optB88-vdW//rev-vdW-DF2 gives the reaction Ru(C2H5)Cp(CO)2* → Ru(CH3CH)Cp(CO)2* + H* on Ru(0001) precovered with 10.1 O per nm² (cell cross-section 1.59 nm^2) (remark: the same calculation in rev-vdW-DF2 missed its lab check on clean surfaces' barriers; the barrier may be too high, as the path starts above the reactants' lowest state) an activation barrier from the adsorbed reactant of 1.32 eV, an energy of the transition state relative to the gas-phase reactant of 0.15 eV and an energy of the transition state less that on the clean surface, both relative to the gas of 2.45 eV.